crystal  symmetry  case  theory  remark  result
bare anatase TiO2(101)  -  ordered monolayer of the thiol C10H5F17S (R-SH → RS* + H*, R = 1H,1H,2H,2H-perfluorodecyl, H* on a surface anion), 3.45 molecules per nm², 2 per cell  rev-vdW-DF2  protons moved, so the layer isn't quite the equation's product  number of gauche defects in the chains 0 per cell; mean molecule–substrate bond count 1 per molecule; average S–Ti bond length (molecule–surface) 2.60 Å
CuAu-type InGaAs2  -  Sn_In defect, In and Ga in alternate (001) planes (the real alloy is mostly random), charge +1, atom: Ga with 4 As at 2.47 to 2.52 Å, 4.2 Å from the defect  HSE06 ΔSCF on r²SCAN geometries  such values missed their lab check, which had only other elements; one k-point can split like atoms by about 0.3 eV  Ga 2p binding energy shift with respect to the pristine bulk 0.25 eV
gaseous Ta(O)H(OiPr)2  -  name: hydridodiisopropoxooxotantalum  PBE0-D3(BJ)//ωB97X-D3(BJ)  not checked against measurements  IP_vert 9.90 eV; ionization energy (adiabatic, cation rearranged) 7.15 eV
Mo(CH2CHCH2)Cp adsorbed on Mo(111)  -  -  r²SCAN+rVV10//rev-vdW-DF2  the same calculation in rev-vdW-DF2 missed its lab check  formation energy E_f with respect to solid molybdenum and gaseous CH4 and H2 6.09 eV
Ni3Si  Pm-3m  Si excess of 0.2 at.%  PBEsol + dilute-defect thermodynamics  the same calculation in r2SCAN missed its lab check on diffusion in compounds; uses lower magnetic states in which it wasn't relaxed  apparent diffusion activation energy at 300 °C, Ni antisite–vacancy complex mechanism, formation plus migration 7.44 eV
OH/H-terminated Si(100)-(2×1) (one of each per dimer, all OH on the same side of the dimer row)  -  O atom (in C5H2F6O2; bonded to C, and to Si of the surface; accepting an H bond from O) of reacted hexafluoroacetylacetone (enol) (inserted into a surface Si-Si bond), adsorbed at an areal density of 0.85/nm²  r²SCAN ΔSCF on r²SCAN+rVV10 geometries  its lab check passed, but had no case like this; other products may be lower  O 1s BE (vs. E_vac of the adsorbate-free surface, one-point calibration to experiment) 536.79 eV
Si4O5N2 on (001)-oriented Si  -  Si atom (bonded to 2 O at 1.62 to 1.63 Å, 1 N at 1.72 Å and 1 S at 2.12 Å; bonded to the added S; 5.2 Å into the amorphous Si4O5N2 from the interface) at an N dangling bond (backed by two Si) with S in place of the N (charge 0; 4.8 Å into the amorphous Si4O5N2 from the interface) in a stack  r²SCAN ΔSCF on HSE06 geometries  atoms' shifts narrowly missed their lab check; one small model of the interface; the frozen core made Si's shifts 12% too large in test molecules  ΔBE (Si 2p, same atom, with defect minus without) 0.04 eV
α-quartz SiO2  P3221  F_O-C_Si pair, charge 0, spin 1/2, about C1 symmetry, nucleus: Si with 4 O at 1.61 to 1.64 Å, 2.67 Å from the atom with the most spin  r²SCAN on HSE06 geometries  the isotropic part lacks core polarization  isotropic part of the ²⁹Si hyperfine tensor -15.7 MHz; anisotropic ²⁹Si hyperfine constant b (A∥ = a + 2b) -2.02 MHz
2×1-reconstructed Si(001) with rebonded SB steps, otherwise H-terminated  -  reaction SiH4(g) → SiH3* + H* (dissociative adsorption; SiH3 goes to the Ge atom and H to the Si atom) at two neighbouring rebonded atoms at a step's foot (bare Si and bare Ge), 4.73 nm² surface cell  HSE06-D3(BJ)//r²SCAN+rVV10  not checked against measurements  E_ads before reaction (negative = bound) -0.45 eV; E(product) − E(separated reactants) -2.42 eV
gas-phase ion-pair formation e⁻ + HfBr(NMe2)3 → Hf(NMe2)3⁺ + Br⁻ + e⁻  -  -  r²SCAN-D4//ωB97X-D3(BJ)  not checked against measurements  0 K thermochemical threshold energy 6.94 eV
B3 AlP  -  Mo_i defect  DD-RSH-CAM  a lower state may be missing; less sure for a partly filled d or f shell; a charge may not be stable; this method missed its lab check  (3+/2+) thermodynamic transition level above the valence band edge 0.15 eV; (3+/2+) thermodynamic transition level below the conduction band edge 2.34 eV
Os2Al3  I4/mmm  complex of one Os atom on an Al site and one Al vacancy  DFT-PBEsol  the same calculation in r2SCAN missed its lab check on diffusion in compounds; its lowest form is Os vacancy plus 2 × Os on Al's site; uses lower magnetic states in which it wasn't relaxed  E_f,eff (300 °C, stoichiometric composition) 2.89 eV